LAK ΔSCF on r2SCAN geometries run on amorphous HfO2 between TaN(001) electrodes with 4.8 more O per nm², O atom (bonded to 1 Ta at 2.10 Å and 3 Hf at 2.12 to 2.34 Å; 2.6 Å from the defect's centre; 2.0 Å into the amorphous HfO2 from the electrode's outer plane) at an O vacancy (2.0 Å into the amorphous HfO2 from the electrode's outer plane) in a stack (remark: atoms' shifts narrowly missed their lab check; one small model of the interface; the stack has a lower, rebuilt form; includes a wider rearrangement of the stack; atoms move off their sites; the shift's zero is unsure by a few tenths of an eV) finished: O 1s CLS vs. the mean BE 3–5.5 Å from the metal in defect-free a-HfO2 = 0.01 eV
HSE06 ΔSCF on r2SCAN geometries run on non-crystalline In-Zn oxide of metal composition In:Zn = 2:1, O atom (neighbours Zn at 1.94 Å (which has 4 O), Zn at 1.98 Å (4 O), In at 2.04 Å (5 O); 3.44 Å from the defect) at interstitial H (charge -1; as H on metal; nearest metals Zn at 1.7 Å, In at 1.9 Å, Zn at 2.8 Å, Zn at 3.0 Å and Zn at 3.4 Å) (remark: not checked against measurements; a learned potential made the glass; usually not the lowest form at this charge; includes a lasting rearrangement of the glass; without the cell's charged background, about 0.2 eV higher per unit of positive charge) finished: XPS chemical shift ΔEb of the O 1s level relative to its mean in the defect-free film = -0.11 eV
r2SCAN ΔSCF on HSE06 geometries run on Al2O3 on (001)-oriented Ge, O atom (bonded to 2 Al at 1.80 to 1.96 Å and 1 Ge at 1.89 Å; 2.1 Å from the defect's centre; 1.8 Å into the amorphous Al2O3 from the interface) at a Ge dangling bond (backed by three Ge) with added F (charge 0; 0.4 Å into the amorphous Al2O3 from the interface) in a stack (remark: atoms' shifts narrowly missed their lab check; one small model of the interface; the defect has rebonded away from its first site) finished: oxygen 1s binding energy minus its average over the interior of the amorphous Al2O3 lacking the defect = -0.49 eV
r2SCAN ΔSCF run on non-crystalline In-Zn oxide of metal composition In:Zn = 5:1, O atom (neighbours Zn at 1.89 Å (which has 4 O), In at 2.06 Å (5 O), In at 2.16 Å (4 O), In at 2.45 Å (6 O); 2.31 Å from the defect) at an O vacancy holding one H (charge +1; as H on metal; the missing O was bonded to 3 In; nearest metals In at 2.1 Å, In at 2.3 Å, In at 2.4 Å, Zn at 3.1 Å and In at 3.8 Å) (remark: not checked against measurements; a learned potential made the glass; without the cell's charged background, about 0.2 eV higher per unit of positive charge) finished: XPS chemical shift ΔEb of the O 1s level relative to its mean in the defect-free film = 0.71 eV
LAK ΔSCF on r2SCAN geometries run on Mo(110)/a-Al2O3/Mo(110) stack with 6.2 extra O atoms per nm², O atom (bonded to 3 Al at 1.76 to 2.01 Å; 3.5 Å from the defect's centre; 3.5 Å into the amorphous Al2O3 from the electrode's outer plane) at La on Al's site (2.4 Å into the amorphous Al2O3 from the electrode's outer plane) in a stack (remark: atoms' shifts narrowly missed their lab check; one small model of the interface; the stack has a lower, rebuilt form; the shift's zero is unsure by a few tenths of an eV) finished: O 1s CLS vs. the mean BE 3–5.5 Å from the metal in defect-free a-Al2O3 = -0.05 eV
HSE06 ΔSCF on r2SCAN geometries run on tetragonal strontium titanium oxide [I4/mcm, #140], Nb-for-Ti substitution, charge +1, atom: O with 1 Nb at 1.96 Å, 1 Ti at 2.01 Å and 4 Sr at 2.67 to 2.94 Å, 2.0 Å from the defect (remark: such values missed their lab check) finished: O 1s core-level shift relative to the same site in the perfect crystal = 0.34 eV, O 1s XPS chemical shift vs. the mean of all oxygen sites in the defect-free crystal = 0.33 eV
HSE06 ΔSCF on r2SCAN geometries run on amorphous 1:1:2 indium-gallium-zinc oxide, O atom (neighbours Ga at 1.85 Å (which has 4 O), Ga at 1.92 Å (4 O), In at 2.10 Å (6 O); 2.37 Å from the defect) at interstitial H (charge -1; as H on metal; nearest metals Ga at 1.7 Å, Zn at 1.8 Å, Zn at 2.3 Å, Ga at 2.4 Å and Ga at 3.5 Å) (remark: not checked against measurements; a learned potential made the glass; usually not the lowest form at this charge; without the cell's charged background, about 0.2 eV higher per unit of positive charge) finished: XPS chemical shift ΔEb of the O 1s level relative to its mean in the defect-free film = -0.17 eV
PBEsol ΔSCF on HSE06 geometries run on Al2O3 on GaN(0001), O atom (bonded to 3 Al at 1.79 to 1.84 Å; 5.2 Å from the defect's centre; 3.1 Å into the amorphous Al2O3 from the interface at the Ga face (0001) of GaN) at an O vacancy (charge +2; 1.1 Å into the amorphous Al2O3 from the interface at the Ga face (0001) of GaN) in a stack (remark: atoms' shifts narrowly missed their lab check; one small model of the interface; the glass has partly ordered; includes a wider rearrangement of the stack) finished: ΔBE (O 1s, same atom, with defect minus without) = 0.87 eV, initial-state contribution to the O 1s core-level shift relative to the same atom without the defect = 0.79 eV, O 1s chemical shift due to final-state effects, relative to the same atom in the defect-free system = 0.08 eV
r2SCAN ΔSCF run on monoclinic hafnium dioxide [P21/c, #14], Sr-for-Hf substitution paired with an Al-for-Hf substitution, charge -3, atom: O with 1 Al at 1.80 Å, 1 Hf at 2.01 Å and 1 Sr at 2.37 Å, 1.8 Å from the defect (remark: such values missed their lab check) finished: O 1s core-level shift relative to the same site in the perfect crystal = -1.47 eV, O 1s XPS chemical shift vs. the mean of all oxygen sites in the defect-free crystal = -1.72 eV, initial-state contribution to the O 1s core-level shift relative to the same site in the perfect crystal = -1.67 eV, final-state relaxation contribution to the O 1s BE shift from the perfect-lattice value at the same site = 0.20 eV
RPBE ΔSCF on r2SCAN+rVV10 geometries run on Mo(110), with half a layer of O in threefold hollows (2×1), O atom (bonded to C) of intact adsorbed tricarbonyl(1,3-cyclohexadiene)ruthenium, coverage 0.89 per nm² (remark: not checked against measurements; a bond of the surface opens) finished: core-level O 1s binding-energy shift (relative to O bonded to C in gaseous Ru(chd)(CO)3, after adding the adsorbate-free surface's work function) = -1.43 eV
HSE06 ΔSCF run on amorphous Al2O3 on amorphous In3GaZn2O8, O atom (bonded to 1 H at 0.98 Å, 1 Zn at 2.00 Å and 2 In at 2.11 to 2.50 Å; bonded to the added H; 6.6 Å into the amorphous In3GaZn2O8 from the other interface) at W on In's site with added H (charge +4; 7.1 Å into the amorphous In3GaZn2O8 from the interface) in a stack (remark: atoms' shifts narrowly missed their lab check; one small model of the interface; includes a wider rearrangement of the stack) finished: ΔBE (O 1s, same atom, with defect minus without) = 3.07 eV
r2SCAN ΔSCF on r2SCAN+rVV10 geometries run on bare anatase TiO2(101), O atom (bonded to C and Si, and to Ti of the surface) of intact adsorbed SiMe3(OMe), coverage 0.86 per nm² (remark: not checked against measurements) finished: core-level O 1s binding-energy shift (relative to O bonded to C and Si in gaseous SiMe3(OMe)) = 0.55 eV, initial-state part of the O 1s shift (relative to O bonded to C and Si in gaseous SiMe3(OMe)) = 2.11 eV, final-state (screening) part of the O 1s shift (relative to O bonded to C and Si in gaseous SiMe3(OMe)) = -1.56 eV
LAK ΔSCF on r2SCAN geometries run on monoclinic HfO2(001) between Ti3AlC(001) electrodes, O atom (bonded to 2 Hf at 2.02 to 2.05 Å and 1 Y at 2.27 Å; bonded to the added Y; 4.8 Å into the monoclinic HfO2(001) from the electrode's outer plane) at Y on Hf's site (2.9 Å into the monoclinic HfO2(001) from the electrode's outer plane) in a stack (remark: atoms' shifts narrowly missed their lab check; one small model of the interface; the stack's own moments are left out) finished: ΔBE (O 1s, same atom, with defect minus without) = -0.27 eV
r2SCAN ΔSCF run on W(110)/a-Al2O3/W(110) stack with 6.2 extra O atoms per nm², O atom (bonded to 2 Al at 1.84 to 1.88 Å and 2 W at 2.14 to 2.23 Å; 2.8 Å from the defect's centre; 1.7 Å into the amorphous Al2O3 from the electrode's outer plane) at H on O's site (1.5 Å into the amorphous Al2O3 from the electrode's outer plane) in a stack (remark: atoms' shifts narrowly missed their lab check; one small model of the interface; the stack has a lower, rebuilt form; includes a wider rearrangement of the stack; atoms move off their sites) finished: ΔBE (O 1s, same atom, with defect minus without) = 0.74 eV
PBEsol ΔSCF on HSE06 geometries run on SiO2 on Si(111) (model 2), O atom (bonded to 2 Si at 1.60 to 1.62 Å with an angle of 161°; 4.1 Å from the defect's centre; 1.9 Å into the amorphous SiO2 from the interface) at a Si dangling bond (backed by three Si, a centre of the Pb family) (charge 0; spin moment 1 μB; 1.1 Å into the Si from the interface) in a stack (remark: atoms' shifts narrowly missed their lab check; one small model of the interface; the mean of any spin-split line) finished: ΔBE (O 1s, same atom, with defect minus without) = -0.02 eV
PBEsol ΔSCF on HSE06 geometries run on amorphous HfO2 on amorphous SiO2, O atom (bonded to 1 H at 0.97 Å and 3 Hf at 2.21 to 2.83 Å; bonded to the added H; 1.8 Å into the amorphous HfO2 from the interface) at an O vacancy with added H (charge +3; 0.9 Å into the amorphous HfO2 from the interface) in a stack (remark: atoms' shifts narrowly missed their lab check; one small model of the interface; includes a wider rearrangement of the stack; atoms move off their sites; the passivant doesn't stay bonded at the defect) finished: oxygen 1s binding energy minus its average over the interior of the amorphous HfO2 lacking the defect = 2.17 eV, O 1s ΔBE (initial-state part, ref. mean BE inside a-HfO2 without the defect) = 1.43 eV, final-state shift ΔEFS(O 1s) vs. the mean line inside a-HfO2 without the defect = 0.74 eV